Simulation summary

[DFT (r2SCAN)] Ta14AuS2 [R-3]: electric field gradient V_zz at Au = 8.40 ×10²¹ V/m², asymmetry parameter η of the Au EFG tensor = 0.00, Au NQCC (absolute value) = 111 MHz, highest ν_NQR(Au) = 55.6 MHz
[DFT (r2SCAN)] rhombohedral Ga4Ir2RhBa [R-3m], recoil-free γ-ray resonance absorption by iridium-193: quadrupole splitting (QS) at the Ir site = -0.06 mm/s, electric field gradient V_zz at Ir = -0.36 ×10²¹ V/m², asymmetry parameter η of the Ir EFG tensor = 0.00
[HSE06 + spin-orbit coupling] orthorhombic CsTeF5 [Pnma], electrons as charge carriers: thermopower S with 1e+21 carriers/cm³ at room temperature = -33 μV/K
[r2SCAN+U] monoclinic Ni2MgO4 [C2/m]: atomic volume = 9.9 Å³ per atom
[r2SCAN + spin-orbit coupling] hexagonal SiC [P6_3mc], electrons as charge carriers: thermopower S with 1e+18 carriers/cm³ at 600 K = -586 μV/K, thermopower S with 1e+19 carriers/cm³ at 600 K = -388 μV/K, thermopower S with 1e+20 carriers/cm³ at 600 K = -201 μV/K, thermopower S with 1e+21 carriers/cm³ at 600 K = -63 μV/K
[DFT (r2SCAN)] Y4Ir2Ga [R-3m], 193Ir Mössbauer spectrum: quadrupole splitting (QS) at the Ir site = -0.12 mm/s, electric field gradient V_zz at Ir = -0.75 ×10²¹ V/m², asymmetry parameter η of the Ir EFG tensor = 0.00
[DFT (r2SCAN)] orthorhombic Pt2ZrSc [Amm2]: asymmetry parameter η of the Zr EFG tensor = 0.26
[r2SCAN+rVV10] orthorhombic Ir2NiSe5 [Cmcm], recoil-free γ-ray resonance absorption by iridium-193: quadrupole splitting (QS) at the Ir site = 1.62 mm/s, electric field gradient V_zz at Ir = 10.5 ×10²¹ V/m², asymmetry parameter η of the Ir EFG tensor = 0.01
[r2SCAN+U] monoclinic IrFeCa2O6 [C2/m]: electric field gradient V_zz at Ir = -3.98 ×10²¹ V/m², asymmetry parameter η of the Ir EFG tensor = 0.39, Ir NQCC (absolute value) = 78.5 MHz, highest ν_NQR(Ir) = 40.2 MHz
[r2SCAN + spin-orbit coupling] tetragonal Ga5Yb [I4/mmm], electrons as charge carriers (remark: The undoped crystal's own electrons and holes change the coefficient by 10 μV/K or more up to 10²¹ per cm³ at 300 K, up to 10²¹ at 600 K and up to 10²¹ at 900 K, and the second set's often at heavier doping and lower temperature too. Those values hang on the overlap, and on giving electrons and holes the same relaxation time. r2SCAN can close a real gap): maximum PF/τ at 600 K = 34 ×10¹⁰ W/(m K² s), maximum PF/τ at 900 K = 32 ×10¹⁰ W/(m K² s)
[r2SCAN with HSE06 band edges] In2Ti2O7 [C2/m], Al on Ti's site: ε(2+/+) − E_v = 0.96 eV
[DFT (r2SCAN)] NiRh2 [Cmcm]: Curie point = 481 K, total magnon bandwidth W_mag = 774 meV
[DFT (r2SCAN)] tetragonal Hg2Rb3F7 [I4/mmm]: electric field gradient V_zz at Hg = -6.60 ×10²¹ V/m², asymmetry parameter η of the Hg EFG tensor = 0.00, Hg NQCC (absolute value) = 61.7 MHz, highest ν_NQR(Hg) = 30.9 MHz
[r2SCAN with HSE06 band edges] cubic BaF2, Mn-on-Ba substitution (Mn(Ba)): ε(3+/2+) − E_v = 0.16 eV
[DFT (r2SCAN)] tetragonal Ir2RuHf [P4/mmm], recoil-free γ-ray resonance absorption by iridium-193: quadrupole splitting (QS) at the Ir site = 1.12 mm/s, electric field gradient V_zz at Ir = 6.55 ×10²¹ V/m², asymmetry parameter η of the Ir EFG tensor = 0.84
[HSE06 + spin-orbit coupling] rhombohedral Bi6GeSe10 [R-3m], positive charge carriers (holes): maximum PF/τ at room temperature = 14 ×10¹⁰ W/(m K² s)